Task: estimate the DFT (LDA) result for CoPd (Pmma) (remark: doubtful: it includes the strain energy of another functional's geometry).
Answer: enthalpy of mixing ΔH_mix with respect to pure P63/mmc cobalt and P63/mmc palladium 77.81 meV per atom